First-principles data

We ran r2SCAN+rVV10 on a (100)-oriented Ni$_{7}$Ge$_{2}$Si surface [I4/mmm] (3.6 Å film) and found that its calculated band gap is 0.00 eV. When a (100)-oriented Ti$_{2}$VGe$_{2}$ surface [P4/mbm] (6.5 Å film) is calculated with r2SCAN+D3(BJ)-ATM, the calculated band gap is 0.00 eV. We ran HISS+SOC on the (112̄0) surface plane of trigonal ScTlGeBr₆ [P312, no. 149] (3.5 Å thick film) and found that its calculated band gap is 3.75 eV. When NbMo3C4 [Fmm2] is calculated with HISS, the calculated band gap is 0.00 eV. When KYSiSe$_{2}$S$_{2}$ [P2$_{1}$] is calculated with MVS, the calculated band gap is 3.14 eV. When RbLiSnBr5Cl [P1] is calculated with WC, the calculated band gap is 2.07 eV. When NbW$_{3}$ [Fm$\bar{3}$m] is calculated with optB86b-vdW, the calculated band gap is 0.00 eV. We ran HISS on Ga$_{3}$Al$_{2}$NP$_{4}$ [Cm] and found that its calculated band gap is 2.13 eV. When Zr$_{2}$ZnAl [Amm2] is calculated with HSE06 hybrid DFT, the calculated band gap is 0.00 eV. When a (110) film of RhZn (about 10 Å thick, with Au for the outermost Rh) is calculated with HSE06 hybrid DFT, the calculated band gap is 0.00 eV. We ran HSE06 hybrid DFT on ZrRhAs [F$\bar{4}$3m] and found that its calculated band gap is 1.80 eV. When the (10-10) surface of ZrCu2Ga [P63/mmc] (7.2 Å film) is calculated with HSE06 hybrid DFT, the calculated band gap is 0.00 eV.